First-principles data

## monoclinic Cd₄Sn₂SeS₇ [No. 6]
HSE results
E_f: -0.58 eV/atom

## tetragonal SrRuSi₃(100) [No. 107], 8.4 Å thick film
r²SCAN results
average nearest-neighbour interatomic distance: 2.530 Å
vertical distance between the film's topmost and bottommost nuclei: 6.533 Å
separation of the closest pair of atoms: 2.325 Å

## Sr2Ni6Sn [C2/m]
PET-OMat-S (machine-learned potential) results
volume per atom: 17.1 A^3/atom

## trigonal Hf₃SnS₄Se₄ [No. 156], Br_S (site 2 of 4), 1 of 12 replaced
r²SCAN+D3(BJ) results
lattice constant a: 3.698 Å
unit-cell parameter c: 24.33 Å
⟨d⟩ from the doped site to its 3 NNs: 2.814 Å
per-atom volume change ΔV/V0: 0.631 %

## monoclinic Ga₄Al₄N₇As [No. 8], Hg_Al (site 3 of 4), x_Hg = 12.5%
MS-B86bl results
electronic DOS in a window of about ±0.4 eV centered on the Fermi energy: 0.028 states/eV per atom

## tetragonal Pd₈In₂Bi [No. 123]
N12 results
remark: doubtful: the average over energy may be far from the value at the Fermi level itself, and can even change the other way
electronic DOS in a window of about ±0.4 eV centered on the Fermi energy: 0.420 states/eV per atom

## trigonal CdCo₂F₆(101̄0) [No. 162], 9.0 Å thick film
LDA+U results
magnetization M: 0.67 μB per atom

## orthorhombic GaAlN₂(010) [No. 33], 15.7 Å thick film
LDA results
ionisation energy: 6.19 eV

## rhombohedral Au₄Zn [No. 166]
PET-OMat-S (machine-learned potential) results
E_f: -0.08 eV/atom

## triclinic Fe₄Co₆NiPd₅ [No. 2]
GGA-PBEsol results
remark: doubtful: the cells may differ in a second way, such as a distortion that only some of them made, so their differences needn't come from the stated change
enthalpy of mixing ΔH_mix from the C2/m end members Fe₂Co₃Ni₃ and Fe₂Co₃Pd₃: 12.02 meV/atom

## trigonal LaLuSc₂Se₆ [No. 156], neutral V_Sc (site 2 of 2), 30 atoms/cell
GGA-PBEsol results
calculated largest Eg near the Fermi energy: 0.788 eV
calculated HOMO-LUMO energy gap ΔEHL: 0.000 eV

## monoclinic ZrTiSe₂S₂ [No. 10]
GFN1-xTB (tight binding) results
remark: doubtful: it includes the strain energy of another functional's geometry
enthalpy of mixing ΔH_mix from the P2/m end members ZrTiSe₄ and ZrTiS₄: -55.35 meV/atom

## hexagonal Ca₃SeC₃(112̄0) [No. 187], 10.1 Å thick film
WC results
calculated Eg^dir: 0.631 eV

## Heusler HfNi₂Sn
MS0 results
electronic DOS in a window of about ±0.4 eV centered on the Fermi energy: 0.488 states/eV per atom

## tetragonal SrZnRhSn₂(100) [No. 129], 6.9 Å thick film
r²SCAN results
surface formation energy: 0.90 J m⁻²

## tetragonal Ba₃MgAg₂(110) [No. 123], 5.7 Å thick film
r²SCAN results
surface formation energy: 0.39 J m⁻²

## rhombohedral Zr₂Nb₂C₃ [No. 166], neutral V_Zr, 28 atoms/cell
vdW-DF3-opt2 results
electronic DOS in a window of about ±0.4 eV centered on the Fermi energy: 0.500 states/eV per atom

## rhombohedral CdHgO₂(112̄0) [No. 166], 5.2 Å thick film
HSE results
calculated VBM–CBM gap: 2.41 eV

## Zr₂MoCu, (110) slab, t ≈ 7 Å, outermost Cu atoms replaced with Zn
GGA-PBEsol results
WF: 4.35 eV

## tetragonal V₅RhPt₄ [No. 123]
PET-OMat-S (machine-learned potential) results
K0: 227 GPa

## orthorhombic Ge₃Si₃C₄ [No. 44], P_Ge (site 1 of 3), 1 of 15 replaced
r²SCAN results
electronic DOS in a window of about ±0.4 eV centered on the Fermi energy: 0.150 states/eV per atom

## tetragonal RuRh₃(100) [No. 139], 3.8 Å thick film
r²SCAN results
WF: 4.96 eV

## hexagonal Fr₂RbSb(0001) [No. 194], 18.0 Å thick film
r²SCAN results
ionisation energy: 1.82 eV

## rhombohedral Li₈PtO₆ [No. 148], N_O, x_N = 4.17%
HSE results
calculated largest Eg near the Fermi energy: 2.299 eV
calculated HOMO-LUMO energy gap ΔEHL: 2.299 eV
M_tot per cell: 1 μ_B
largest single-site spin moment (m_max): 0.636 μ_B